TlFe3Te3 (space group P63/m, #176); r²SCAN+rVV10; magnetic moment per atom: 0.79 Bohr magnetons per atom
InCrS3 (space group R3c, #161); r²SCAN+rVV10; maximum atomic magnetic moment μ_max: 2.72 μB; μ0M: 0.00 T; ferromagnetic stabilization energy relative to the lowest competing magnetic order: -1.1 meV per magnetic atom
Ca2SnAsBr5 (space group P3m1); r²SCAN+rVV10, averaged at 300 K; mean hole effective mass mh*: 0.77 m0
K2LiPb6 (space group P-3m1); PBEsol with the coupling to phonons; γ: 11.28 mJ/(mol K²)
LiMgBe4 (space group F-43m, #216); DFT-r2SCAN; density ρ: 1.70 g/cm3; formation energy with respect to competing phases: 85 meV per atom; cohesion energy: 3.01 eV atom⁻¹; total density of states (TDOS) at EF: 0.22 per eV per atom
Li3NbSe4 (space group Pmn21); r²SCAN+rVV10; density ρ: 3.59 g/cm3; formation energy with respect to competing phases: 59 meV per atom; cohesion energy: 3.94 eV atom⁻¹
Cd3TeO6 (space group R3, #146); DFT-HSE06; theoretical VBM–CBM gap: 2.34 eV
Re2AlB (space group P63/mmc, #194); DFT-r2SCAN; theoretical VBM–CBM gap: 0.00 eV
Sb2PoTe2 (space group P-3m1); DFT-HSE06; theoretical smallest valence-to-conduction band separation at the same k-point: 0.29 eV
PdTe (space group P63/mmc, #194); DFT-PBEsol; mean atomic volume: 20.9 Å^3/atom
K2Ti2Sn2O7 (space group P-3m1, #164); DFT-r2SCAN; density ρ: 3.67 g/cm3; formation energy with respect to competing phases: -12 meV per atom; cohesion energy: 5.35 eV atom⁻¹
SrPd5 (space group P6/mmm, #191); DFT-PBEsol; heat of formation: -0.34 eV atom⁻¹
NaCaAlH6 (space group F-43m, #216); DFT-r2SCAN; theoretical VBM–CBM gap: 2.74 eV
LaMgCd2 (space group Fm-3m, #225); DFT-r2SCAN; room-temperature resistivity: 16.8 uOhm cm
NaLiTe2 (space group Pmma); r²SCAN+rVV10; heat of formation: -0.78 eV atom⁻¹
KHgScS3 (space group P21/m); r²SCAN+rVV10; magnetic moment per atom: 0.00 Bohr magnetons per atom